Simulation summary

Compound; Symmetry; Method; Bulk modulus [GPa]
MgSbSe3; R-3; PET-MAD-S 1.6+D3(BJ) (machine-learned potential); 34
YScN2; C2/m; PET-MAD-S 1.6 (machine-learned potential); 159